DFT results

Y3AlN4 [R-3m], on the lattice of Y3ScN4; MACE-MPA-0 (machine-learned potential) (remark: without LO-TO splitting); ω_max(Γ) 543 cm^-1
Au3Cu5Sb8 [P-3m1, trigonal]; DFT-r2SCAN; calculated electronic band gap 0.00 eV
AlGa2Sb3 [P3m1, trigonal]; PBE+D3(BJ); enthalpy of formation -0.11 eV/atom
HfN3TiV [P3m1, trigonal], external pressure of 16 GPa; DFT-r2SCAN; volume strain ε_V -4.961 %
Fe5NiO8 [R-3m, rhombohedral]; DFT-PBE (remark: not the ground state); volume per atom 10.7 Å³ per atom
SSe2TeTi2 [P3m1, trigonal]; DFT-r2SCAN (remark: doubtful: it includes the strain energy of another functional's geometry); enthalpy of formation -1.10 eV/atom
MoAl [Cmmm], +4.5% uniaxial strain along [100]; DFT-r2SCAN; softest optical mode frequency at q = 0 (negative if unstable) 127.6 cm^-1
FeSi-type ruthenium monosilicide [P213, cubic]; DFT-PBE; bulk modulus K 202 GPa
CoO3Sb [P4mm, tetragonal], under biaxial strain of +0.8% in the (001) plane; rev-vdW-DF2; maximum spin magnetic moment on a single atom 2.540 μB; E_strain 0.970 meV atom⁻¹; average in-plane stress (tensile positive) 1.718 GPa
lutetium scandate [C2/m, monoclinic]; MACE-MPA-0 (machine-learned potential); bulk modulus K 141 GPa
AsPd5Tl [P4/mmm, tetragonal], +2% uniaxial deformation along [100], cell otherwise fixed; SCAN; N(E) within ~0.2 eV of E_F 0.162 states/eV per atom
WC-type niobium nitride [P-6m2, hexagonal], under biaxial strain of -0.5% in the (0001) plane; LDA+SOC; N(E) within ~0.2 eV of E_F 0.117 states/eV per atom
Cr3LiO8Y [P3m1, trigonal]; PBE+U; maximum spin magnetic moment on a single atom 2.220 μB
CrCu2O4 [C2/c, monoclinic]; DFT-r2SCAN; net spin moment 0.29 μ_B/atom
HfPSbW [Imm2, orthorhombic], under biaxial strain of +2.4% in the (001) plane; PET-MAD-S 1.6 (machine-learned potential); volume per atom 19.2 Å³ per atom
Cu2SnS3 [Cm], +2% uniaxial strain along [100], other dimensions held; DFT (LDA); calculated electronic band gap 0.00 eV